First-principles data

Formula	Symmetry	Theory	Remark	Result
V(OH)F	R3m	r2SCAN+rVV10	-	largest local moment 2.20 μ_B; saturation magnetization 0.00 T; energy by which FM order is favored over the best competing order -47 meV per magnetic atom
Cr1 Li2 N12 Ti9	No. 65	r²SCAN	-	largest local moment 2.18 μ_B; saturation magnetization 0.00 T; abs((N_↑ − N_↓)/(N_↑ + N_↓)) at E$_{F}$ 0.00 %; energy by which FM order is favored over the best competing order -27 meV per magnetic atom
chromium(III) tantalate	No. 86	r2SCAN+U	the magnetic order is undecided	largest local moment 2.45 μ_B; saturation magnetization 0.43 T; energy by which FM order is favored over the best competing order -1 meV per magnetic atom
Fe3 Ge3 V2	No. 162	r²SCAN	-	largest local moment 2.87 μ_B; saturation magnetization 0.86 T; abs((N_↑ − N_↓)/(N_↑ + N_↓)) at E$_{F}$ 35 %